First-principles data

We ran r2SCAN on a Ga atom (bonded to 4 O; 3.17 Å from the defect) at interstitial H (charge +1; as a hydroxyl; nearest metals Zn at 2.4 Å, Ga at 2.5 Å, Ga at 2.5 Å, In at 2.7 Å and In at 2.8 Å) in a-In–Ga–Zn–O with cation ratio In:Ga:Zn = 1:4:1 (remark: not checked against measurements; a learned potential made the glass; without the cell's charged background, about 0.2 eV higher per unit of positive charge; with the core hole its sign may differ) and found that its initial-state chemical shift of the Ga 1s binding energy from its mean in the defect-free film is -0.32 eV and its initial-state ΔBE(Ga 1s) vs. the same atom without the defect is 0.13 eV.
When a Ga atom (bonded to 5 O; 3.22 Å from the defect) at interstitial H (charge -1; as a hydroxyl; nearest metals Ga at 2.5 Å, Ga at 2.5 Å, Ga at 2.7 Å, Ga at 3.2 Å and Ga at 3.2 Å) in am-Ga2O3 is calculated with r2SCAN (remark: not checked against measurements; a learned potential made the glass; metals trap two of the electrons; without the cell's charged background, about 0.2 eV higher per unit of positive charge; with the core hole its sign may differ), the initial-state chemical shift of the Ga 1s binding energy from its mean in the defect-free film is -0.24 eV and the initial-state ΔBE(Ga 1s) vs. the same atom without the defect is 0.04 eV.
When a Ga atom (bonded to 4 O; 3.36 Å from the defect) at an O vacancy holding one H (charge -1; as H on metal; the missing O was bonded to 2 In and 1 Ga; nearest metals Ga at 1.7 Å, In at 1.8 Å, In at 2.2 Å, Ga at 3.1 Å and Ga at 3.4 Å) in a-In–Ga–Zn–O with cation ratio In:Ga:Zn = 3:2:1 is calculated with r2SCAN (remark: not checked against measurements; a learned potential made the glass; it may ionize in a larger cell; metals trap two of the electrons, and in HSE06 such forms are almost never as stable as charge +1; without the cell's charged background, about 0.2 eV higher per unit of positive charge; with the core hole its sign may differ), the initial-state chemical shift of the Ga 1s binding energy from its mean in the defect-free film is -0.30 eV and the initial-state ΔBE(Ga 1s) vs. the same atom without the defect is -0.21 eV.
When a Ga atom (neighbours O at 1.84, 1.92, 1.96 and 2.21 Å; H at 1.58 Å; nearest metal Ga at 3.14 Å; 1.58 Å from the defect) at an O vacancy holding two H (charge 0; as two H on metals; the missing O was bonded to 2 In and 1 Ga; nearest metals Ga at 1.9 Å, Ga at 2.7 Å, In at 2.9 Å, Ga at 3.2 Å and In at 3.3 Å) in amorphous indium-gallium oxide (1:2 In:Ga) is calculated with r2SCAN (remark: not checked against measurements; a learned potential made the glass; with the core hole its sign may differ), the initial-state chemical shift of the Ga 1s binding energy from its mean in the defect-free film is -0.56 eV and the initial-state ΔBE(Ga 1s) vs. the same atom without the defect is -0.42 eV.